Calculated properties

| Crystal | Space group | System | Functional | Remark | Result |
|---|---|---|---|---|---|
| reaction Ir(C2H4)2(acac)* → Ir(C2H4)(acac)* + C2H4* on Ir(100) | - | acac: acetylacetonate | harmonic transition-state theory on optB88-vdW//rev-vdW-DF2 | the same calculation in rev-vdW-DF2 missed its lab check on barriers; it probably has a faster way to split | lg(k_fwd/s⁻¹) at 200 °C 11.8; lg(k_fwd/s⁻¹) at 300 °C 12.1; lg(k_fwd/s⁻¹) at 400 °C 12.3; log10 of the reverse rate coefficient in s⁻¹ per surface site at 300 °C, for unit coverages of the reacting species 0.9; log10 of the reaction probability per gas-surface collision at 300 °C 0.0 |
| α-cristobalite SiO2(101) with 4.9 single silanols per nm² | - | O atom (in C4H10AlO3; bonded to O and C) of the adsorbed product of the step O-AlEt2* + O3 → O-AlEt(OOOEt)* (earlier: AlEt3 monomer binds at O-H and loses Et as C2H6), coverage 0.61 per nm² | PBEsol ΔSCF on r²SCAN+rVV10 geometries | not checked against measurements; the product may have lower forms | O 1s core-level shift (CLS) from O bonded to O in the free O3 molecule -2.99 eV |
| monoclinic HfO2 | - | Y(Hf)–Zr(Hf) pair, charge 0, spin 1/2, about C1 symmetry, nucleus: O with 2 Hf at 2.14 to 2.16 Å and 1 Y at 2.37 Å, with the most spin | PBEsol on HSE06 geometries | - | a_iso(¹⁷O) -16.9 MHz; anisotropic part b of the ¹⁷O hyperfine interaction (A∥ = a_iso + 2b) -67.4 MHz; ¹⁷O quadrupolar coupling constant CQ -7.53 MHz; Voronoi spin population of the atom 0.462 electrons |
| amorphous phase of In-Ga-Zn-O with 3:2:1 cation stoichiometry | - | H atom (neighbours Ga at 1.73 Å (which has 5 O), Ga at 1.92 Å (4 O); nearest O at 2.37 and 2.50 Å) at interstitial H (charge -1; as H on metal; nearest metals Ga at 1.7 Å, Ga at 1.9 Å, Ga at 2.8 Å, Ga at 2.9 Å and In at 3.3 Å) | HSE06 on r²SCAN geometries | such values missed their lab check, which had only other elements; a learned potential made the glass; usually not the lowest form at this charge | C_Q(²H) 0.067 MHz; quadrupolar asymmetry 0.06 |
| monolayer SnS2 supported by a polar CuBiP2S6 monolayer | - | √3×√3 on 1×1 cells, rotated by 30°, the polar layer strained to fit, the polar layer's dipole away from SnS2, which lies on its side without the Cu | r²SCAN+rVV10 | not checked against measurements | calculated band gap Eg 1.28 eV |
| wurtzite GaN | P63mc | Li on Ga's site next to Sc on Ga's site, net spin 3 μB at charge +1 and 2 μB at charge 0 | DD-r²SCAN | the same atoms are lower as another defect; the spin is unsure; such values missed their lab check | effective harmonic phonon energy of the q = +1 potential energy curve in the +1/0 configuration coordinate diagram 34 meV; relaxation energy in charge state 0, from the equilibrium geometry of charge state +1 0.71 eV; Huang–Rhys factor S for relaxation in charge state 0 from the geometry of charge state +1 16; effective harmonic phonon energy of the q = 0 potential energy curve in the +1/0 configuration coordinate diagram 40 meV; spectral width of the emission at T = 0 K (e⁻ capture, initial q = +1) 0.38 eV |
| bare Ni(111) | - | ordered monolayer of the phosphonic acid C12H27O3P (R-PO(OH)2 → RPO3H* + ½ H2, R = dodecyl), 3.21 molecules per nm², 1 per cell | rev-vdW-DF2 | not checked against measurements; uncertain by about 0.2 μB | change in spin moment of the ferromagnetic slab upon adsorption 0.3 μB per molecule |
| zincblende InP | F-43m, No. 216 | Se(P)–Vac(In) pair, charge -1, spin 1/2, about Cs symmetry, nucleus: In with 4 P at 2.53 to 2.60 Å, 6.39 Å from the atom with the most spin, mean of 2 alike | PBEsol on HSE06 geometries | - | Voronoi spin population of the atom 0.009 electrons |
| bare, unpassivated (110) RuAl | - | C atom (bonded to 2 C, and to Ru of the surface) of intact adsorbed dicobalt hexacarbonyl tert-butylacetylene, coverage 1.00 per nm² | PBEsol ΔSCF on r²SCAN+rVV10 geometries | not checked against measurements; partly dissociated, with a bond stretched by over 18%; at best metastable, as a reacted form is lower | core-level C 1s binding-energy shift (relative to C bonded to 2 C and 2 Co in gaseous CCTBA, after adding the adsorbate-free surface's work function) -1.81 eV |
| P on Si's site near the interface of SiO2 on Si(001) (model 3) | - | 1.5 Å into the amorphous SiO2 from interface 2, at a site bonded to 4 O, Fermi level at the VBM of Si, against black P and Si | HSE06 | one site in one model; not checked against measurements | defect formation energy in charge state +1 2.81 eV |
| amorphous gallium-zinc oxide (1:5 Ga:Zn) | - | H atom (of a hydroxyl; nearest O at 0.987 and 1.73 Å; its O has Zn at 2.01 Å (which has 4 O), Zn at 2.04 Å (4 O), Zn at 2.24 Å (5 O)) at interstitial H (charge -1; as a hydroxyl; nearest metals Zn at 2.3 Å, Zn at 2.3 Å, Ga at 2.4 Å, Zn at 2.4 Å and Zn at 2.6 Å) | LAK on r²SCAN geometries | such values missed their lab check, which had only other elements; a learned potential made the glass; it may ionize in a larger cell; metals trap two of the electrons, and in HSE06 such forms are almost never as stable as charge +1 | C_Q(²H) 0.220 MHz; quadrupolar asymmetry 0.09 |
| magnesium oxide (MgO) | Fm-3m, No. 225 | vanadium on the Mg site, charge +1, spin 1, about D4h symmetry, nucleus: O with 1 V at 2.02 Å and 5 Mg at 2.13 to 2.21 Å, 2.02 Å from the atom with the most spin, mean of 4 alike | HSE06 | - | smallest-magnitude principal value of the ¹⁷O hyperfine tensor -3.21 MHz; ¹⁷O HFC principal value Aii (second largest in magnitude) 3.54 MHz; ¹⁷O A-tensor eigenvalue of largest magnitude 4.03 MHz; core-polarization contribution to the ¹⁷O isotropic hyperfine coupling constant 0.06 MHz |
| pristine (100) face of TiC | - | ordered monolayer of the amine C12H27N (R-NH2 → RNH2*, R = dodecyl), 4.29 molecules per nm², 2 per cell | rev-vdW-DF2 | this kind of calculation missed its lab check | film thickness from the topmost atom of the uncoated substrate to the topmost atom of the monolayer, ignoring hydrogen 13.9 Å |
| amorphous phase of In-Ga-Zn-O with 2:3:1 cation stoichiometry | - | O atom (bonded to 1 In and 2 Ga; 3.72 Å from the defect) at interstitial H (charge -1; as a hydroxyl; nearest metals Ga at 2.3 Å, In at 2.7 Å, In at 2.8 Å, In at 3.1 Å and Ga at 3.2 Å) | r²SCAN | such values missed their lab check; a learned potential made the glass; it may ionize in a larger cell; metals trap two of the electrons, and in HSE06 such forms are almost never as stable as charge +1 | oxygen-17 quadrupolar coupling C_Q 3.90 MHz; quadrupolar asymmetry 0.63 |
| Si3H8 adsorbed on Si-terminated NbSi2(10-12) precovered with 7.8 CH3 per nm² | - | 1.53 nm² cell | rev-vdW-DF2 | the surface itself rearranges; it may split as it lands; may include a further rebuilding of the surface | largest Si-H bond length inside the adsorbate 1.50 Å; internal Si-Si bond length of the adsorbate 2.35 Å |
| reaction NiCp2* → Ni(cyclo[CCHCHCHCH])(Cp)* + H* on Ni/Si-terminated NiSi(010) (axes b < a < c) | - | - | r²SCAN+rVV10//rev-vdW-DF2 | this method puts whole depositions too far uphill; an adsorbate's ring lies on the surface, and has nearly left its metal | ΔrE for separately adsorbed species -1.99 eV |